Q: What does PET-MAD-S 1.6 (machine-learned potential) give for YSc intermetallic (P-6m2) (+1.5% [0001] uniaxial strain)?
A: The strain energy per atom is 1.486 meV atom⁻¹ and the uniaxial stress (+ tensile, − compressive) is 1.068 GPa.

Task: estimate the rigid-ion Morse (force field) result for ordered Mg0.5Zn0.5O (Cm) (+1.5% [100] uniaxial strain).
Answer: strain energy per atom 0.722 meV atom⁻¹ and uniaxial stress (+ tensile, − compressive) 1.302 GPa

Q: What does PET-OMAD-S (machine-learned potential) give for ordered Ge0.375Si0.625 (Cm) (+1% [100] uniaxial strain)?
A: The strain energy per atom is 0.873 meV atom⁻¹ and the uniaxial stress (+ tensile, − compressive) is 1.345 GPa.

Q: What does PET-OMat-S (machine-learned potential) give for a 2D sheet of ordered W0.5Mo0.5O3 (biaxial in-plane strain ε = +0.75%)?
A: The strain energy per atom is 1.482 meV atom⁻¹ and the average in-plane stress (tensile positive) is 1.714 N/m.

Q: What does LDA give for ordered Mg0.75Zn0.25O (Pm-3m) (under biaxial strain of +1.6% in the (001) plane)?
A: The strain energy per atom is 4.561 meV atom⁻¹ and the mean in-plane stress (negative in compression) is 4.765 GPa.

Q: What does PET-OMAD-S+D3(BJ) (machine-learned potential) give for ordered Hf0.5Zr0.5Se2 (P-3m1) (under biaxial strain of -1% in the (0001) plane)?
A: The strain energy per atom is 1.704 meV atom⁻¹ and the mean in-plane stress (negative in compression) is -1.222 GPa.

Q: What does PBE+D3(BJ) give for elemental selenium (P3_121) (under biaxial strain of +1.5% in the (0001) plane)?
A: The strain energy per atom is 0.835 meV atom⁻¹ and the mean in-plane stress (negative in compression) is 0.408 GPa.

Q: What does PBEsol give for filled skutterudite Fe4LaP12 (ε_biax = +2.25% in the (001) plane, all other strains zero)?
A: The strain energy per atom is 17.80 meV atom⁻¹ and the mean in-plane stress (negative in compression) is 8.737 GPa.

Q: What does Tersoff (force field) give for C3Si (P-4m2) (ε_biax = +2% in the (001) plane, all other strains zero)?
A: The strain energy per atom is 77.69 meV atom⁻¹ and the mean in-plane stress (negative in compression) is 45.15 GPa.

Q: What does PBE+D3(BJ) give for AuTe2I (Pmma) (+1.5% biaxial strain in the (010) plane)?
A: The strain energy per atom is 2.688 meV atom⁻¹ and the mean in-plane stress (negative in compression) is 0.932 GPa.

Task: estimate the PET-OMat-S (machine-learned potential) result for titanium monoboride (Pnma) (under biaxial strain of -0.5% in the (001) plane).
Answer: strain energy per atom 0.790 meV atom⁻¹ and mean in-plane stress (negative in compression) -2.404 GPa

Q: What does GFN1-xTB (tight binding) give for 14H-carborundum (P3m1) (under biaxial strain of -0.8% in the (0001) plane)?
A: The strain energy per atom is 2.251 meV atom⁻¹ and the mean in-plane stress (negative in compression) is -4.046 GPa.

Q: What does SevenNet-0 (machine-learned potential) give for ordered Ta0.5Nb0.5P (Pmm2) (strained +5.4% in shear between [001] and [010])?
A: The strain energy per atom is 14.38 meV atom⁻¹ and the tangential stress is 5.295 GPa.

Q: What does PET-OMat-S (machine-learned potential) give for tantalum tungsten carbide (TaWC2) (R-3m) (+1.6% strain along the [1-100] axis, no transverse cell relaxation)?
A: The strain energy per atom is 4.946 meV atom⁻¹ and the uniaxial stress (+ tensile, − compressive) is 8.766 GPa.

Task: estimate the MACE-MPA-0 (machine-learned potential) result for a sheet of MoSeTe (-1.2% biaxial strain in its plane).
Answer: strain energy per atom 3.275 meV atom⁻¹ and average in-plane stress (tensile positive) -1.283 N/m

Task: estimate the rigid-ion Morse (force field) result for CuAlO2 (I-42d) (+0.8% biaxial strain in the (001) plane).
Answer: strain energy per atom 0.422 meV atom⁻¹ and mean in-plane stress (negative in compression) 0.890 GPa

Q: What does PET-MAD-S 1.6 (machine-learned potential) give for titanium niobium nitride (TiNbN2) (P4/mmm) (under biaxial strain of -1.5% in the (001) plane)?
A: The strain energy per atom is 9.610 meV atom⁻¹ and the mean in-plane stress (negative in compression) is -10.48 GPa.

Task: estimate the PET-OMAD-S+D3(BJ) (machine-learned potential) result for Cd4Zn2S3Se3 (P3m1) (+3% shear strain between [11-20] and [0001]).
Answer: strain energy per atom 1.089 meV atom⁻¹ and tangential stress 0.484 GPa

Q: What does MACE-MPA-0 (machine-learned potential) give for indium gallium aluminum nitride (In5GaAlN7) (R3m) (under biaxial strain of +2.4% in the (0001) plane)?
A: The strain energy per atom is 12.42 meV atom⁻¹ and the mean in-plane stress (negative in compression) is 5.449 GPa.

Q: What does PET-OMat-S (machine-learned potential) give for ordered Sn0.1Si0.4Ge0.5 (I-4) (+2% [100] uniaxial strain)?
A: The strain energy per atom is 2.683 meV atom⁻¹ and the uniaxial stress (+ tensile, − compressive) is 1.890 GPa.

Task: estimate the PBE result for GeSi2O6 (C222) (+2.25% biaxial strain in the (001) plane).
Answer: strain energy per atom 5.331 meV atom⁻¹ and mean in-plane stress (negative in compression) 2.638 GPa

Q: What does SevenNet-0 (machine-learned potential) give for Fe3Pt6Ni2Ag intermetallic (C2/m) (under biaxial strain of -2.4% in the (010) plane)?
A: The strain energy per atom is 12.64 meV atom⁻¹ and the mean in-plane stress (negative in compression) is -5.615 GPa.

Q: What does PBE give for Hg3Mg3SSe5 (Cm) (ε_biax = +1.5% in the (001) plane, all other strains zero)?
A: The strain energy per atom is 4.019 meV atom⁻¹ and the mean in-plane stress (negative in compression) is 1.508 GPa.

Task: estimate the Stillinger-Weber (force field) result for Hg2S2SeZn (P3m1) (-3% [1-100] uniaxial strain).
Answer: strain energy per atom 4.664 meV atom⁻¹ and uniaxial stress (+ tensile, − compressive) -1.961 GPa